Simulation summary

Zr₂Y₂O₇ in #38 | r²SCAN | compression modulus: 188 GPa